Computed values

compound, system, method, remark, lower limit of log10 r_uptake(W(110)) − log10 r_uptake(SiO2) at 150 °C, lower limit of log10 r_uptake(W(110)) − log10 r_uptake(SiO2) at 250 °C, lower limit of log10 r_uptake(W(110)) − log10 r_uptake(SiO2) at 350 °C, upper limit of log10(R_W(110)/R_SiO2) for uptake at 150 °C, upper limit of log10(R_W(110)/R_SiO2) for uptake at 250 °C, upper limit of log10(R_W(110)/R_SiO2) for uptake at 350 °C
"bare tungsten(110) versus amorphous SiO2, OH coverage 4.1 nm⁻²", "initial uptake of HfCl4 after the inhibitor butanoic acid (100 Pa; a full layer wherever it stays), precursor at 10 Pa", transition-state theory on r2SCAN+rVV10 (no better than guessing on published processes), "this method missed its lab check on sticking probabilities; first steps on ideal surfaces, not a film's selectivity; one patch of a glass that a learned potential made; the limits are for a further step that takes 1 s or no time; the slab has a lower form; this approach missed its lab check on selectivity; uptake on SiO2 is rough; uptake on W(110) is rough", -5.7, -8.0, -5.2, 0.0, 7.9, 7.1